DD-RSH-CAM gives Si incorporated on the Al sublattice (SiAl) in luzonite Ga0.75Al0.25As (alloy with ordered site occupancies) (remark: this method missed its lab check) a most positive thermodynamically stable charge state of 1 e and a q_min (lowest stable charge state) of 0.00 e.